Computed values

rev-vdW-DF2 run on Ge2InSbTe5 in R3m finished: calculated E_g = 0.00 eV
GLLB-SC run on MgHgSe2 in R3m finished: calculated E_g = 1.07 eV
PBE0 run on Mg3ZnS3Se in Pm finished: calculated E_g = 4.45 eV
DFT-r2SCAN run on ZrO2 in P42/nmc, +1.2% uniaxial strain along [110] finished: calculated E_g = 4.55 eV [lab value: unstrained ZrO2 (tetragonal, P42/nmc): band gap = 5.8 eV]
B3LYP run on Cu2ScAlO4 in P-3m1 finished: calculated E_g = 3.76 eV
DFT-PBEsol run on ordered GaAs0.5Sb0.5 in Pmm2, in the unit cell of Al2AsSb finished: calculated E_g = 0.00 eV [lab value: unstrained GaAs0.5Sb0.5 (alloy, F-43m): band gap = 0.81 eV]
HSE06@PBE run on CsO (cesium peroxide) in Immm finished: calculated E_g = 3.28 eV
DFT-PBE run on Co3TlN in Pm-3m, alternating spin-up and spin-down (111) planes finished: calculated E_g = 0.00 eV
r2SCAN0 run on CuInP2Se6 (CIPSe) in P-31c finished: calculated E_g = 2.13 eV
PBE0 run on cubic zinc telluride, -3% [110] uniaxial strain finished: calculated E_g = 2.51 eV [lab value: unstrained ZnTe (sphalerite, F-43m): band gap = 2.25 eV (at Γ)]
PBE+D3(BJ) run on MoSbBr in P-6m2, under 1 GPa pressure finished: calculated E_g = 0.00 eV
WC run on BaCuSb in P63/mmc, under 1 GPa pressure finished: calculated E_g = 0.00 eV
BLYP run on Nb7WCN5 in Amm2 finished: calculated E_g = 0.00 eV
DFT-r2SCAN run on PtSi (platinum silicide) in Pm-3m, under 12 GPa pressure finished: calculated E_g = 0.00 eV [lab value: PtSi (B31, Pnma) at ambient pressure: band gap = 0 eV (a metal, no gap)]
GW (G0W0 from PBEsol) run on 4H-silicon carbide finished: calculated E_g = 3.06 eV [lab value: band gap = 3.26 eV (4H, below 5 K)]
DFT-r2SCAN run on ordered Sn0.3125Ge0.0625Si0.625 in P2, +2% (100) biaxial strain finished: calculated E_g = 0.00 eV